With PBEsol on rescaled r²SCAN geometries, we obtain for a free-standing (100) slab, 1.04 nm thick, of ruthenium aluminide (RuAl) (#221) (7 atomic layers, both faces Al-terminated, with 5.6 Cl atoms/nm² adsorbed in an ordered layer on the top face) a N(EF) per atom of the conductor of 0.662 states/(eV atom).
With HSE06 on r²SCAN geometries, we obtain for a Zn atom (bonded to 4 O at 1.92 to 2.08 Å) (the higher in coupling of 2 such) in amorphous oxide with a metal composition of In:Ga:Zn = 5:1:6 (defect-free, quenched sample 3) (remark: such values missed their lab check; a learned potential made the glass) a ⁶⁷Zn quadrupolar coupling constant C_Q of 22.7 MHz.
With HSE06 on r²SCAN geometries, we obtain for a Ga atom (neighbours O at 1.83, 1.87 and 1.88 Å; H at 1.65 Å; nearest metal Zn at 2.83 Å; 1.65 Å from the defect) at an O vacancy holding one H (charge 0; as H on metal; the missing O was bonded to 1 Ga and 3 Zn; nearest metals Ga at 1.8 Å, Zn at 2.1 Å, Zn at 2.2 Å, Zn at 3.0 Å and Ga at 3.3 Å) in amorphous Ga-Zn-O with Ga:Zn = 1:2 (remark: a learned potential made the glass; this form is never the stable one in HSE06) a s contribution to the local spin moment in the PAW sphere of 0.004 electrons, an atomic p spin population (PAW sphere) of 0.007 electrons and an on-site d spin population (PAW sphere) of 0.001 electrons.
Calculations on gaseous PtO(OH) (name: hydroxooxoplatinum) with PBE0-D3(BJ)//ωB97X-D3(BJ) (remark: not checked against measurements) yield a VIE of 10.27 eV, an EA (vertical) of 2.35 eV, an electron affinity E(optimized neutral) − E(optimized anion) of 2.79 eV and a vertical detachment energy of the anion of 3.01 eV.
Calculations on Ge-doped wurtzite Al0.67Sc0.33N with Ge on 6.25% of cation sites and charge-compensating vacancies on 2.08% of cation sites (stress-free, one quasi-random Al28Sc16Ge3N48 cell, single domain) with DFT (LDA) (remark: not checked against measurements) yield a C11 of 291 GPa, a C12 of 148 GPa, a C13 of 128 GPa, a C33 of 185 GPa and a C44 of 94 GPa.
Calculations on initially unpassivated ruthenium (0001) surface with fluorine adsorbed to an areal density of 4.0 atoms/nm² (0.76 nm² cell) with rev-vdW-DF2//r²SCAN+rVV10 (remark: r2SCAN+rVV10 missed its lab check on level shifts) yield an electronic work function of 5.75 eV and a change in work function from the unmodified surface of 0.52 eV.
Calculations on germanium (Ge) (#227) (in compression along [110], other stresses relaxed) with DFT-PBEsol yield a compressive load per unit instantaneous area at 0.8% axial shortening of 1.00 GPa, a compressive load per unit instantaneous area at 2% axial shortening of 2.56 GPa, a compressive load per unit instantaneous area at 4% axial shortening of 5.40 GPa, a compressive load per unit instantaneous area at 6% axial shortening of 8.46 GPa, a compressive load per unit instantaneous area at 8% axial shortening of 11.6 GPa and a compressive load per unit instantaneous area at 10% axial shortening of 14.4 GPa.
Calculations on a Zn atom (bonded to 4 O at 1.92 to 2.00 Å) in amorphous oxide with a metal composition of In:Ga:Zn = 1:1:2 (defect-free, quenched sample 5) with LAK on r²SCAN geometries (remark: such values missed their lab check; a learned potential made the glass) yield a ⁶⁷Zn quadrupolar coupling constant C_Q of 24.4 MHz.
Calculations on gaseous SnH3(iPr) (name: trihydrido(isopropyl)tin) with ωB97X-D3(BJ) yield a tin–hydrogen distance (centre to ligand) of 1.708 Å, a tin–carbon distance (centre to ligand) of 2.142 Å, a min ∠C-Sn-H of 109 degrees, a maximum C–Sn–H valence angle of 111 degrees and an angle subtended at Sn by two H atoms of 109 degrees.
With ωB97M-V//r²SCAN+rVV10, we obtain for SiCl4 adsorbed on dehydrated amorphous SiO2 with 1.4 free OH groups per nm² and strained, exposed Si atoms (1.45 nm² cell) (remark: not checked against measurements; one patch of a glass that a learned potential made; the slab has a lower form) a molecular adsorption energy, E(surface + molecule) − E(surface) − E(molecule) of -0.62 eV.
With PBEsol on rescaled r²SCAN geometries, we obtain for an extra H atom in amorphous Pd80Si20 (in one cell, at the most stable site, with nearby atoms Pd 1.75, Pd 1.90, Pd 2.04, Pd 2.19, Pd 2.23 Å away, without zero-point energy) (remark: the same calculation in r2SCAN missed its lab check on diffusion barriers; a learned potential made the glass) a solution energy per atom at the most stable site relative to H2 gas of -0.31 eV.
With DFT-PBEsol, we obtain for the band of the skeletal bend at CH bonded to two C (mixed with the skeletal bend at CH bonded to two C and Cu; the 4th highest in wavenumber of 5 such; one mode per cell) at the reacting site after the step aniline → NHPh* + H* (aniline dissociates at a bond to H) on pristine Cu(111) slab (0.9 nm² cell) (remark: not checked against measurements; the product may have lower forms) an IR intensity per cell with the field normal to the surface of 0.0 km/mol.
Calculations on a substitutional N impurity at the Sb site (N(Sb)) in aluminum antimonide (AlSb) (neutral, 1e20 defects/cm³) with PBEsol (partly with r²SCAN force constants) + T-matrix and Boltzmann transport (remark: the same calculation in r2SCAN missed its lab check) yield a mode-averaged phonon-defect scattering rate at 0.5 THz with only the interatomic force constants (IFCs) perturbed of 0.016 ns⁻¹, a mode-averaged phonon-defect scattering rate at 1 THz with only the interatomic force constants (IFCs) perturbed of 0.89 ns⁻¹, a mode-averaged phonon-defect scattering rate at 1.5 THz with only the interatomic force constants (IFCs) perturbed of 16 ns⁻¹, a mode-averaged phonon-defect scattering rate at 2 THz with only the interatomic force constants (IFCs) perturbed of 100 ns⁻¹ and a mode-averaged phonon-defect scattering rate at 3 THz with only the interatomic force constants (IFCs) perturbed of 140 ns⁻¹.
Calculations on polar orthorhombic ZrO2 whose cation sites are 6.25% La and 6.25% Ga, with 3.12% of the O sites vacant to compensate (stress-free, one quasi-random Zr28La2Ga2O62 cell) with DFT-PBEsol (remark: not checked against measurements; the polar phase is strongly distorted) yield a bulk modulus K (VRH) of 180 GPa and an arithmetic mean of the Voigt and Reuss shear moduli of 60 GPa.
With HSE06 on r²SCAN geometries, we obtain for an O atom (bonded to 2 In and 3 Zn; 3.54 Å from the defect) at an O vacancy holding one H (charge -1; as H on metal; the missing O was bonded to 1 In, 1 Ga and 1 Zn; nearest metals Ga at 1.8 Å, Zn at 1.9 Å, In at 2.6 Å, Ga at 2.8 Å and Ga at 3.4 Å) in amorphous InGaZnO4 of low density (5.53 g/cm³) (remark: such values missed their lab check; a learned potential made the glass; metals trap two of the electrons, and in HSE06 such forms are almost never as stable as charge +1) a NQCC C_Q for ¹⁷O of -1.48 MHz.
Calculations on an In atom (neighbours O at 2.14, 2.18, 2.19, 2.21, 2.24 and 2.62 Å; nearest metal Zn at 3.14 Å) in amorphous In-Zn oxide (In:Zn = 1:3) (defect-free, quenched sample 2) with DFT (r2SCAN) (remark: not checked against measurements; a learned potential made the glass) yield an initial-state ΔBE(In 1s) vs. the In mean in the defect-free film of 0.17 eV.